First-principles data

Formula; Case; Method; Remark; Result
substitutional Nb on the Hf site in the TiN(001)/m-HfO₂(010)/TiN(001) MIM stack, O-rich by 3.7 per nm²; 2.9 Å from the electrode surface plane at interface 1, coordinated by 6 O, 9.4×10¹³ cm⁻²; r2SCAN; one site in one model; "number of electrons transferred from the defect to the electrode (Bader) 0.41; shortest bond length of the Nb atom, to O 1.8 Å; Q_Bader(Nb) 2.84 e"
interstitial C in a stack of monoclinic ZrO₂(010) between TiN(001) electrodes with 5.5 extra O per nm²; 1.3 Å from the outermost atomic plane of the electrode at interface 1, 9.2×10¹³ cm⁻²; PBEsol; one site in one model; "number of electrons transferred from the defect to the electrode (Bader) 1.50; Q_Bader(C) 1.89 e"